DFT results

At the HISS level, interstitial H in amorphous InGaZnO4 (cooled at 270 K/ps) (168-atom sample no. 7, Fermi level at the conduction band minimum, against ½H2) (remark: a learned potential made the glass; not checked against measurements; includes a lasting rearrangement of the glass) shows a formation energy at the most stable site (charge -1, as a hydroxyl beside two trapped electrons) of 0.26 eV.